Simulation summary

InGaZnO4 [P2/m], Sb on Ga's site, Ga and Zn ordered in rows, charge +1, spin 1/2, about Cs symmetry, nucleus: Sb with 5 O at 1.94 to 2.15 Å, part of the defect and with the most spin
functional: DFT-HSE06
remark: this charge is never the stable one
net f spin on the atom (in its PAW sphere): 0.017 electrons

m-ZrO₂, As(O), charge 0, spin 1/2, on the O site with 3 Zr at a mean 2.09 Å, about C1 symmetry, nucleus: Zr with 6 O at 2.03 to 2.27 Å and 1 As at 2.83 Å, 2.83 Å from the atom with the most spin
functional: DFT-HSE06
remark: this charge is never the stable one
net f spin on the atom (in its PAW sphere): 0.001 electrons